formula & system & theory & remark & shortest bond length between an C atom of the adsorbate and an Ta atom of the surface [Å] & shortest bond length between an O atom of the adsorbate and an Ta atom of the surface [Å] & maximum adsorption-induced Co–Co bond length change [Å] & maximum change in C–O bond length upon adsorption [Å] & maximum change in Co–C bond length upon adsorption [Å] \\
\hline
dicobalt hexacarbonyl tert-butylacetylene adsorbed on bare cubic TaN(100), distorted & coverage 0.65 per nm², intact & r2SCAN+rVV10 & a lower magnetic state wasn't used; partly dissociated, with a bond stretched by over 18%; the thin slab distorts; the surface is metastable, as it has a lower form & 2.23 & 2.12 & 0.634 & 0.109 & 0.097 \\